DFT results

[r2SCAN meta-GGA] Sc2Ru5SiB2 in P4/mbm: Sc-3d N(EF) per eV per Sc atom = 0.41, Ru-4d N(EF) per eV per Ru atom = 1.13, Si-3p N(EF) per eV per Si atom = 0.17, B-2p N(EF) per eV per B atom = 0.15